Computed values

According to PBEsol, the B1 lanthanum monophosphide (001) surface (18.1 Å film) (remark: doubtful: it includes the strain energy of another functional's geometry) has an E_surf of 0.70 J/m^2.